Relaxed structures from a DFT study of interstitial O near the interface of SiO2 on 4H-SiC(1-100)

They can include metastable forms and reference structures, such as a clean host or a free molecule. Learned potentials proposed many of the starting structures, and made any amorphous part.

A periodic cell (C80H4O70Si112, charge +2), relaxed in r2SCAN:
266
Lattice="12.3112 0 0 0 10.0772 0 -0.1149 0.7693 25.09" pbc="T T T"
Si 4.498 5.272 0.217
C 1.473 7.179 0.23
C 4.665 7.177 0.182
H 3.035 10.032 0.187
Si 1.464 5.288 0.315
C 10.64 7.016 0.296
Si 10.703 5.135 0.376
Si 7.597 5.315 0.57
O 7.618 7.076 0.787
Si 3.007 2.779 1.133
C 6.039 4.584 1.124
Si 12.275 2.645 1.163
Si 6.09 2.668 1.178
C 12.265 4.541 1.163
C 9.137 4.567 1.227
C 3.011 4.677 1.209
Si 3.037 7.766 1.151
Si 12.246 7.759 1.169
C 3.033 9.63 1.21
C 6.16 9.637 1.21
C 9.16 9.643 1.208
C 12.213 9.634 1.196
Si 9.153 2.685 1.264
Si 6.05 7.795 1.281
Si 9.206 7.792 1.271
C 1.507 2.088 2.038
C 4.536 2.105 2.023
Si 1.481 0.191 2.061
Si 4.561 0.208 2.068
Si 7.648 0.196 2.149
Si 10.717 0.185 2.127
C 7.616 2.088 2.11
C 10.719 2.086 2.085
C 3.033 7.142 2.936
C 12.255 7.106 2.933
Si 6.059 5.221 2.994
Si 9.184 5.224 3.028
Si 12.262 5.206 2.966
Si 3.017 5.253 2.979
C 6.078 7.121 2.994
C 9.205 7.123 2.99
Si 1.492 2.709 3.838
Si 4.546 2.706 3.838
Si 1.487 7.752 3.841
C 1.48 9.638 3.835
C 4.569 9.65 3.841
Si 7.635 2.71 3.882
Si 10.728 2.702 3.869
C 1.485 4.599 3.853
C 4.543 4.594 3.853
C 7.625 4.605 3.852
C 10.725 4.59 3.856
Si 7.645 7.75 3.888
Si 10.747 7.746 3.882
Si 4.543 7.764 3.877
C 7.652 9.631 3.886
C 10.723 9.631 3.876
Si 3.02 0.191 4.736
C 3.019 2.083 4.72
C 6.092 2.087 4.72
C 9.186 2.086 4.744
C 12.267 2.085 4.729
Si 6.101 0.194 4.753
Si 9.193 0.19 4.776
Si 12.269 0.191 4.754
Si 1.486 5.23 5.644
Si 4.561 5.23 5.639
Si 7.643 5.232 5.649
Si 10.731 5.23 5.646
C 1.492 7.125 5.618
C 4.566 7.126 5.631
C 7.658 7.122 5.635
C 10.737 7.12 5.636
Si 3.023 2.708 6.504
Si 6.107 2.709 6.5
Si 9.197 2.71 6.531
Si 12.263 2.71 6.516
C 3.029 4.597 6.52
C 6.101 4.597 6.498
C 9.194 4.599 6.512
C 12.258 4.598 6.524
Si 3.03 7.748 6.527
Si 12.271 7.748 6.536
Si 6.115 7.752 6.519
Si 9.201 7.75 6.533
C 3.028 9.635 6.504
C 6.115 9.637 6.509
C 9.201 9.637 6.53
C 12.268 9.635 6.518
C 1.482 2.082 7.38
C 4.571 2.081 7.351
C 7.65 2.085 7.378
C 10.738 2.092 7.419
Si 1.492 10.267 7.407
Si 4.572 10.264 7.388
Si 7.658 10.269 7.406
Si 10.74 10.272 7.428
Si 3.043 5.226 8.313
Si 6.113 5.229 8.274
Si 9.201 5.232 8.301
Si 12.256 5.23 8.315
C 3.047 7.12 8.298
C 6.136 7.12 8.272
C 9.206 7.125 8.294
C 12.269 7.123 8.31
Si 4.584 2.708 9.112
C 7.649 4.598 9.124
C 4.589 9.62 9.144
Si 1.479 2.701 9.157
Si 7.655 2.712 9.156
Si 10.744 2.717 9.217
C 1.486 4.59 9.167
C 4.599 4.596 9.189
C 10.721 4.608 9.232
Si 1.506 7.748 9.187
Si 4.612 7.736 9.171
Si 7.669 7.753 9.181
Si 10.728 7.754 9.211
C 1.495 9.633 9.175
C 7.672 9.637 9.168
C 10.749 9.641 9.196
C 3.044 2.051 9.937
C 6.101 2.073 9.985
C 9.188 2.084 10.045
Si 3.055 10.232 10.033
Si 6.121 10.267 10.025
C -0.021 2.099 10.127
Si -0.029 10.274 10.105
Si 9.209 10.279 10.073
Si 1.494 5.239 10.931
Si 7.648 5.238 10.877
C 4.663 7.115 10.946
Si 4.65 5.222 11.007
Si 10.721 5.261 11.042
C 1.52 7.129 10.957
C 7.681 7.136 10.953
C 10.716 7.153 11.008
Si 3.037 2.704 11.638
Si 6.066 2.677 11.744
Si 9.208 2.689 11.824
C 3.041 4.592 11.763
C 9.125 4.565 11.801
Si 3.113 7.704 11.797
Si -0.03 7.767 11.833
Si 6.172 7.801 11.847
C 3.075 9.573 11.807
C 6.136 9.675 11.789
Si -0.013 2.758 11.946
C -0.027 4.649 11.912
C 6.208 4.551 11.883
Si 9.182 7.819 11.884
C -0.018 9.629 11.891
C 9.22 9.696 11.856
C 4.514 2.09 12.614
C 1.612 2.054 12.671
C 7.603 2.113 12.662
C 10.737 2.092 12.732
Si 1.569 10.227 12.695
Si 4.589 10.277 12.678
Si 7.649 10.323 12.705
Si 10.767 10.298 12.796
O 8.698 4.939 13.173
O 3.304 6.937 13.25
O 12.235 7.094 13.328
Si 3.014 5.345 13.469
O 6.386 7.471 13.468
O 8.992 7.546 13.508
Si 7.155 4.447 13.551
Si 0.116 5.491 13.58
H 10.67 2.477 13.759
O 7.301 2.834 13.913
O 2.123 2.524 13.973
Si 3.768 2.778 14.148
H 4.618 9.816 14.082
O 1.584 5.262 14.201
O 1.73 9.698 14.213
O 7.616 9.69 14.212
O 4.023 4.406 14.342
Si 7.668 8.057 14.329
O 10.851 9.825 14.36
O 11.415 4.943 14.694
O 6.665 5.128 14.897
O 4.206 2.088 15.517
Si 1.785 8.992 15.657
O 2.832 7.748 15.757
O 7.686 7.729 15.912
Si 11.23 9.396 15.874
O 0.269 8.497 15.961
Si 11.358 4.654 16.273
Si 6.126 5.168 16.413
O 10.997 3.089 16.478
O 5.119 6.438 16.501
O 9.995 8.655 16.564
O 2.287 10.125 16.715
O 11.547 0.599 16.795
O 10.131 5.54 16.81
Si 4.2 2.866 16.937
Si 4.019 7.549 16.851
O 5.498 3.797 16.993
O 2.975 3.915 17.094
O 0.442 4.936 17.087
O 4.626 9.059 17.142
Si 8.562 8.29 17.18
O 7.435 5.242 17.325
Si 11.739 2.025 17.44
O 0.974 2.436 17.652
Si 3.563 10.191 17.714
Si 1.535 3.951 17.797
Si 8.906 5.528 17.844
O 7.796 9.557 17.885
O 4.149 1.607 17.964
O 3.282 7.115 18.242
O 8.787 7.103 18.303
O 11.118 2.116 18.927
O 9.231 4.309 18.893
O 3.089 9.635 19.172
Si 8.092 10.212 19.345
O 1.768 4.339 19.354
O 7.992 1.791 19.453
Si 3.342 8.078 19.538
O 9.665 9.804 19.519
Si 8.7 3.191 19.961
O 4.842 7.962 20.123
O 11.839 8.199 20.219
O 7.071 9.491 20.437
Si 11.315 2.172 20.525
O 2.195 7.59 20.542
Si 10.78 9.383 20.598
O 7.723 4.197 20.846
O 7.093 6.869 20.833
Si 1.211 4.358 20.862
O 9.877 2.771 21.003
Si 0.688 7.365 21.032
Si 6.171 8.226 20.957
O 11.562 0.651 21.051
O 0.188 3.117 21.069
O 0.414 5.769 21.066
Si 7.967 5.668 21.405
O 9.485 6.194 21.799
O 9.806 8.826 21.776
O 2.453 4.168 21.935
O 0.604 7.948 22.539
O 5.635 8.3 22.514
Si 9.67 7.567 22.7
O 7.336 5.44 23
O 2.992 8.887 23.129
Si 2.744 4.511 23.485
O 8.152 7.471 23.469
Si 1.434 8.788 23.629
Si 4.547 8.874 23.59
O 0.802 10.307 23.705
O 4.998 10.447 23.739
O 4.103 5.425 23.788
C 7.605 6.352 23.821
O 7.654 0.785 23.904
O 10.486 0.834 23.912
O 1.459 5.428 23.905
H 10.505 5.465 24.05
O 10.592 8.029 23.954
Si 11.989 1.031 24.567
Si 6.176 1.073 24.587
Si 9.069 1.187 24.623
O 2.857 3.269 24.572
O 5.993 2.69 24.785
O 12.193 2.653 24.769
O 9.034 2.814 24.842

A periodic cell (C80H4O70Si112, charge +1, net moment 1 μB), relaxed in r2SCAN:
266
Lattice="12.3112 0 0 0 10.0772 0 -0.1149 0.7693 25.09" pbc="T T T"
Si 4.59 5.226 0.197
C 1.457 7.15 0.221
C 4.662 7.153 0.168
H 3.025 10.008 0.183
Si 1.464 5.263 0.303
C 10.639 6.962 0.306
Si 10.621 5.07 0.412
O 7.505 7.368 0.52
C 7.709 4.837 0.62
Si 3.014 2.759 1.121
C 6.245 4.526 1.097
Si 3.028 7.731 1.133
Si 6.111 2.638 1.176
Si 12.267 2.613 1.158
C 12.248 4.507 1.158
C 3.053 4.652 1.193
Si 12.227 7.713 1.18
Si 9.149 7.79 1.174
C 3.024 9.601 1.204
C 9.153 9.638 1.208
C 12.198 9.592 1.195
C 6.117 9.656 1.224
Si 9.154 2.622 1.284
C 9.032 4.466 1.274
Si 6.03 7.819 1.254
Si 1.471 0.161 2.048
C 1.507 2.061 2.025
C 4.532 2.096 2.02
Si 4.545 0.205 2.066
Si 7.631 0.167 2.148
Si 10.706 0.154 2.121
C 7.614 2.035 2.125
C 10.729 2.045 2.096
Si 6.105 5.195 2.938
C 3.029 7.116 2.925
C 9.165 7.092 2.914
C 12.253 7.075 2.94
Si 3.031 5.227 2.963
Si 9.151 5.186 3.004
Si 12.255 5.175 2.957
C 6.088 7.1 2.953
Si 1.49 2.684 3.823
Si 4.547 2.694 3.824
C 1.488 4.575 3.84
C 4.565 4.581 3.828
C 10.714 4.569 3.848
Si 1.482 7.726 3.832
Si 4.548 7.738 3.85
Si 10.717 7.712 3.841
C 1.473 9.614 3.829
C 4.559 9.627 3.836
Si 7.63 2.685 3.878
Si 10.723 2.68 3.862
C 7.619 4.578 3.871
Si 7.638 7.721 3.857
C 7.643 9.601 3.886
C 10.71 9.597 3.87
Si 3.014 0.17 4.726
Si 6.093 0.171 4.744
Si 12.258 0.165 4.741
C 3.017 2.064 4.713
C 6.085 2.063 4.719
C 9.183 2.061 4.745
C 12.263 2.062 4.725
Si 9.183 0.164 4.766
Si 1.484 5.208 5.628
Si 4.565 5.211 5.615
Si 7.636 5.209 5.642
Si 10.721 5.207 5.629
C 1.487 7.104 5.613
C 4.564 7.108 5.614
C 7.651 7.1 5.619
C 10.718 7.098 5.613
Si 3.018 2.691 6.492
Si 6.099 2.69 6.491
Si 9.191 2.691 6.523
Si 12.258 2.692 6.505
C 3.028 4.58 6.508
C 6.094 4.578 6.498
C 9.188 4.579 6.512
C 12.253 4.581 6.515
Si 3.027 7.728 6.513
Si 6.11 7.732 6.504
Si 9.19 7.73 6.519
Si 12.257 7.728 6.515
C 3.02 9.617 6.498
C 6.108 9.617 6.506
C 9.193 9.616 6.527
C 12.259 9.615 6.511
C 4.563 2.064 7.348
C 1.476 2.066 7.375
C 7.643 2.067 7.375
C 10.733 2.074 7.416
Si 1.483 10.25 7.397
Si 4.564 10.247 7.379
Si 7.651 10.251 7.399
Si 10.732 10.253 7.419
Si 3.036 5.212 8.302
Si 6.103 5.213 8.266
Si 9.194 5.217 8.293
Si 12.248 5.215 8.302
C 3.041 7.106 8.29
C 6.128 7.105 8.267
C 9.196 7.11 8.289
C 12.256 7.108 8.298
Si 1.471 2.689 9.148
Si 4.575 2.695 9.104
Si 7.647 2.698 9.147
C 7.64 4.585 9.12
C 4.579 9.606 9.14
Si 10.738 2.704 9.21
C 1.476 4.578 9.164
C 4.59 4.584 9.188
C 10.715 4.595 9.229
Si 1.495 7.735 9.173
Si 4.604 7.723 9.165
Si 7.66 7.739 9.176
Si 10.717 7.739 9.205
C 1.484 9.62 9.17
C 7.664 9.623 9.166
C 10.741 9.628 9.192
C 3.035 2.039 9.932
C 6.093 2.062 9.978
C 9.181 2.071 10.039
Si 3.044 10.22 10.026
Si 6.112 10.255 10.018
C -0.028 2.09 10.127
Si -0.038 10.264 10.1
Si 9.202 10.265 10.068
Si 1.478 5.23 10.93
Si 7.638 5.229 10.869
C 1.508 7.121 10.946
C 4.653 7.106 10.947
Si 4.638 5.213 11.003
Si 10.712 5.252 11.037
C 7.671 7.127 10.957
C 10.704 7.144 11.01
Si 3.026 2.695 11.631
Si 6.058 2.671 11.734
Si 9.2 2.681 11.813
C 3.025 4.584 11.76
C 9.116 4.557 11.79
Si 3.099 7.694 11.792
Si -0.038 7.762 11.825
C 3.064 9.564 11.803
C 6.127 9.668 11.783
Si -0.022 2.752 11.947
C 6.198 4.544 11.879
C -0.045 4.645 11.929
Si 6.163 7.795 11.852
Si 9.169 7.811 11.894
C -0.029 9.624 11.89
C 9.212 9.688 11.857
C 4.507 2.083 12.602
C 7.595 2.111 12.65
C 1.605 2.046 12.67
C 10.726 2.088 12.729
Si 1.559 10.219 12.692
Si 4.579 10.271 12.67
Si 7.639 10.323 12.694
Si 10.758 10.294 12.801
O 8.696 4.937 13.161
O 3.274 6.928 13.248
O 12.241 7.103 13.326
Si 7.155 4.442 13.544
Si 2.991 5.334 13.467
O 6.375 7.485 13.479
O 8.971 7.554 13.525
Si 0.091 5.502 13.605
H 10.655 2.474 13.756
O 7.3 2.829 13.904
O 2.125 2.511 13.973
Si 3.77 2.773 14.137
H 4.607 9.814 14.075
O 1.564 5.242 14.207
O 1.718 9.694 14.21
O 7.602 9.711 14.207
O 4.015 4.403 14.328
Si 7.651 8.081 14.349
O 10.846 9.847 14.374
O 11.378 5.048 14.755
O 6.683 5.127 14.893
O 4.238 2.093 15.5
Si 1.77 9.01 15.665
O 2.805 7.757 15.771
O 7.655 7.803 15.943
Si 11.209 9.426 15.897
O 0.252 8.531 15.98
Si 11.335 4.687 16.324
O 11.01 3.104 16.442
Si 6.13 5.196 16.405
O 5.114 6.461 16.434
O 9.973 8.674 16.571
O 2.286 10.153 16.703
O 11.51 0.62 16.836
Si 4.029 7.571 16.829
Si 4.207 2.881 16.916
O 5.491 3.829 16.986
O 2.956 3.902 17.037
O 10.12 5.507 16.972
O 0.44 4.946 17.111
O 4.63 9.089 17.089
Si 8.539 8.355 17.221
O 7.421 5.303 17.328
Si 11.711 2.059 17.456
O 0.955 2.441 17.672
Si 3.573 10.21 17.692
Si 1.541 3.949 17.792
O 4.155 1.627 17.946
Si 8.852 5.575 17.964
O 7.83 9.645 17.951
O 3.361 7.129 18.245
O 8.75 7.171 18.335
O 11.068 2.225 18.926
O 9.06 4.409 19.085
O 3.119 9.644 19.148
O 1.841 4.339 19.333
Si 8.143 10.273 19.436
Si 3.434 8.102 19.535
O 7.995 1.847 19.619
O 9.719 9.854 19.565
O 4.938 8.045 20.096
O 12.035 8.31 20.07
Si 8.63 3.278 20.188
Si 11.315 2.241 20.524
Si 10.922 9.415 20.549
O 7.153 9.515 20.52
O 2.324 7.584 20.559
Si 1.249 4.399 20.831
O 7.139 6.88 20.838
O 11.644 0.72 21
O 0.2 3.188 21.033
O 0.467 5.824 20.974
Si 0.779 7.415 20.958
Si 6.247 8.233 20.99
O 9.907 2.821 21.091
O 7.69 4.204 21.186
Si 7.806 5.719 21.748
O 10.109 8.726 21.744
O 2.472 4.188 21.917
O 9.388 6.163 22.04
O 0.644 7.969 22.465
O 5.644 8.314 22.53
Si 9.779 7.588 22.77
O 2.983 8.889 23.137
O 6.972 5.833 23.171
Si 2.753 4.501 23.478
O 8.399 7.898 23.558
Si 1.419 8.769 23.618
Si 4.536 8.874 23.59
O 0.787 10.286 23.703
O 4.975 10.447 23.747
O 4.107 5.404 23.778
O 7.631 0.785 23.906
O 10.464 0.778 23.907
O 1.456 5.404 23.894
O 10.846 7.888 23.988
H 10.399 5.379 24.1
Si 7.527 6.795 24.353
Si 11.965 0.99 24.566
Si 6.159 1.069 24.593
Si 9.051 1.163 24.62
O 2.853 3.25 24.558
O 12.171 2.612 24.769
O 5.982 2.68 24.779
O 9.046 2.782 24.851

A periodic cell (C80H4O70Si112), relaxed in r2SCAN:
266
Lattice="12.3112 0 0 0 10.0772 0 -0.1149 0.7693 25.09" pbc="T T T"
Si 7.929 5.354 0.127
Si 4.566 5.315 0.192
C 1.444 7.175 0.184
C 4.543 7.229 0.198
H 2.964 10.049 0.191
Si 10.795 4.875 0.333
Si 1.48 5.282 0.293
O 7.281 7.313 0.674
C 6.176 4.694 1.009
Si 3.002 2.808 1.115
Si 6.102 2.784 1.132
Si 12.173 7.692 1.077
Si 2.966 7.776 1.125
Si 12.288 2.591 1.181
C 0.041 4.455 1.193
C 9.197 4.483 1.219
C 3.037 4.697 1.181
Si 8.803 7.841 1.233
C 2.976 9.644 1.213
C 12.143 9.585 1.185
C 6.053 9.721 1.234
C 9.073 9.666 1.218
Si 9.149 2.657 1.26
Si 5.879 7.874 1.292
C 1.513 2.054 2.04
C 4.526 2.171 2.006
Si 10.652 0.149 2.109
Si 1.426 0.167 2.051
Si 7.564 0.242 2.145
Si 4.498 0.276 2.061
C 10.714 2.04 2.088
C 7.584 2.114 2.101
Si 9.146 5.206 2.938
Si 12.241 5.182 2.94
Si 3 5.264 2.949
Si 6.073 5.26 2.877
C 9.094 7.118 2.927
C 12.19 7.082 2.884
C 2.969 7.154 2.926
C 5.996 7.161 3.002
Si 1.465 2.707 3.82
Si 4.517 2.743 3.81
Si 10.693 2.7 3.843
C 1.468 4.599 3.846
C 4.542 4.627 3.813
C 7.596 4.623 3.825
C 10.691 4.591 3.834
Si 1.416 7.744 3.807
Si 10.663 7.728 3.808
C 1.422 9.631 3.833
C 4.506 9.676 3.839
Si 7.596 2.736 3.854
Si 4.476 7.782 3.869
Si 7.567 7.758 3.869
C 7.592 9.645 3.884
C 10.663 9.613 3.866
Si 2.965 0.203 4.723
Si 6.045 0.212 4.739
Si 12.21 0.186 4.732
C 2.988 2.097 4.714
C 6.053 2.104 4.709
C 9.147 2.091 4.732
C 12.23 2.084 4.721
Si 9.139 0.193 4.754
Si 1.451 5.232 5.621
Si 4.531 5.247 5.598
Si 7.605 5.242 5.606
Si 10.689 5.229 5.606
C 1.436 7.127 5.604
C 4.508 7.143 5.632
C 7.602 7.134 5.628
C 10.677 7.121 5.597
Si 2.984 2.72 6.486
Si 6.065 2.723 6.477
Si 9.156 2.718 6.506
Si 12.222 2.716 6.494
C 2.997 4.609 6.508
C 6.063 4.611 6.482
C 9.153 4.607 6.495
C 12.218 4.604 6.509
Si 2.974 7.756 6.512
Si 6.062 7.763 6.505
Si 9.151 7.755 6.506
Si 12.211 7.75 6.502
C 2.974 9.646 6.502
C 6.065 9.649 6.506
C 9.153 9.644 6.522
C 12.216 9.639 6.51
C 4.529 2.093 7.344
C 1.438 2.093 7.374
C 7.608 2.094 7.366
C 10.696 2.099 7.41
Si 1.439 10.276 7.394
Si 4.522 10.275 7.376
Si 7.612 10.278 7.391
Si 10.692 10.278 7.413
Si 3.001 5.238 8.296
Si 6.07 5.24 8.25
Si 9.161 5.241 8.275
Si 12.213 5.238 8.291
C 2.997 7.132 8.295
C 6.089 7.132 8.27
C 9.161 7.135 8.284
C 12.216 7.131 8.294
Si 1.434 2.713 9.143
Si 4.54 2.72 9.096
Si 7.614 2.721 9.134
C 7.607 4.609 9.108
C 4.54 9.631 9.142
Si 10.703 2.727 9.2
C 1.439 4.603 9.164
C 4.558 4.609 9.183
C 10.681 4.618 9.22
Si 4.565 7.747 9.164
Si 1.454 7.758 9.171
Si 7.625 7.763 9.172
Si 10.681 7.762 9.2
C 1.444 9.645 9.174
C 7.629 9.647 9.164
C 10.706 9.651 9.194
C 2.999 2.063 9.928
C 6.061 2.084 9.97
C 9.148 2.09 10.031
Si 3.005 10.243 10.026
Si 6.077 10.277 10.013
C 12.247 2.115 10.129
Si 9.168 10.286 10.066
Si 12.237 10.289 10.106
Si 7.608 5.25 10.854
Si 1.441 5.253 10.93
C 1.471 7.144 10.947
Si 4.607 5.236 10.997
Si 10.682 5.272 11.025
C 4.62 7.129 10.952
C 7.639 7.148 10.958
C 10.671 7.166 11.011
Si 2.991 2.717 11.623
Si 6.028 2.692 11.722
Si 9.17 2.697 11.8
C 2.991 4.606 11.757
C 9.089 4.572 11.77
Si 3.063 7.715 11.792
Si 12.24 7.786 11.825
C 3.028 9.586 11.809
C 6.095 9.688 11.782
Si 12.254 2.774 11.949
C 6.172 4.565 11.872
C 12.227 4.669 11.94
Si 6.133 7.815 11.858
Si 9.136 7.83 11.897
C 12.251 9.647 11.906
C 9.181 9.707 11.861
C 4.476 2.105 12.589
C 7.565 2.128 12.638
C 1.574 2.069 12.672
C 10.691 2.107 12.733
Si 1.531 10.241 12.713
Si 4.548 10.293 12.665
Si 7.607 10.341 12.692
Si 10.724 10.312 12.818
O 8.683 4.953 13.143
O 3.233 6.948 13.249
O 12.214 7.133 13.329
Si 7.145 4.458 13.524
Si 2.955 5.352 13.464
O 6.35 7.515 13.49
O 8.941 7.577 13.532
Si 0.051 5.534 13.619
H 10.613 2.502 13.756
O 7.281 2.847 13.893
O 2.1 2.543 13.97
Si 3.748 2.797 14.122
H 4.582 9.843 14.072
O 1.528 5.258 14.208
O 1.71 9.743 14.245
O 7.574 9.737 14.211
O 3.992 4.426 14.317
Si 7.628 8.108 14.367
O 10.812 9.865 14.398
O 11.342 5.137 14.799
O 6.715 5.144 14.881
O 4.233 2.101 15.47
Si 1.764 9.027 15.691
O 2.793 7.766 15.774
Si 11.19 9.432 15.919
O 7.651 7.84 15.966
O 0.241 8.548 15.986
O 5.134 6.479 16.339
O 11.059 3.097 16.371
Si 11.329 4.695 16.351
Si 6.141 5.21 16.381
O 9.972 8.661 16.611
Si 4.073 7.596 16.77
O 2.291 10.126 16.776
O 11.497 0.623 16.865
Si 4.212 2.891 16.884
O 5.491 3.845 16.947
O 2.957 3.906 16.991
O 4.676 9.119 16.981
O 0.443 4.95 17.123
O 10.112 5.428 17.093
O 7.412 5.314 17.328
Si 8.533 8.348 17.27
Si 11.725 2.08 17.437
O 0.975 2.442 17.659
Si 3.643 10.205 17.684
Si 1.56 3.953 17.779
O 4.182 1.641 17.916
Si 8.813 5.539 18.048
O 7.843 9.627 18.04
O 3.51 7.14 18.218
O 8.728 7.149 18.379
O 11.074 2.333 18.89
O 8.925 4.383 19.191
O 3.349 9.622 19.169
O 1.913 4.35 19.303
Si 3.648 8.067 19.537
O 9.828 9.879 19.517
Si 8.223 10.218 19.537
O 8.021 1.785 19.792
O -0.06 8.385 19.873
O 5.149 7.94 20.09
Si 8.64 3.247 20.345
Si 11.105 9.437 20.417
Si 11.388 2.285 20.482
O 2.51 7.54 20.522
O 7.338 9.355 20.636
Si 1.313 4.459 20.801
Si 0.934 7.482 20.838
O 11.796 0.759 20.87
O 0.555 5.902 20.892
O 0.248 3.261 20.989
O 9.996 2.801 21.125
Si 6.342 8.144 21.155
O 7.112 6.726 21.285
O 7.812 4.136 21.459
O 10.366 8.664 21.592
O 2.516 4.242 21.9
Si 7.965 5.627 22.122
O 9.505 6.19 22.086
O 0.776 8.136 22.282
O 5.606 8.384 22.59
Si 10.028 7.604 22.695
O 2.981 8.989 23.136
Si 2.774 4.559 23.469
Si 1.42 8.813 23.578
Si 4.511 8.949 23.639
O 7.502 5.599 23.687
O 11.296 7.438 23.722
O 8.928 8.3 23.691
O 0.739 10.306 23.697
O 4.117 5.472 23.765
O 4.924 10.532 23.768
O 7.569 0.833 23.904
O 10.43 0.783 23.908
O 1.464 5.445 23.869
H 10.611 4.974 24.112
O 2.856 3.304 24.549
Si 11.926 1.003 24.57
Si 6.113 1.143 24.606
Si 9.003 1.154 24.613
O 12.174 2.614 24.78
O 5.959 2.761 24.766
O 9.028 2.775 24.845
C 9.253 7.622 24.929
C 10.758 7.453 25.066
